Computed values

According to r²SCAN+U, the (22-1) surface of VSiO3 (space group C2/c) has a surface energy per unit area of 1.26 J m⁻².
At the r2SCAN level, the (10-1) surface of Sn5Te6 (space group C2/m) shows a surface energy per unit area of 0.17 J m⁻².
At the r2SCAN level, the (101) surface of PbY2Te4 (space group Pnma) shows a surface energy per unit area of 0.37 J m⁻².
At the r2SCAN level, Cu$_4$SO$_4$Te(100) (space group P2$_1$3) shows a surface energy per unit area of 0.31 J m⁻².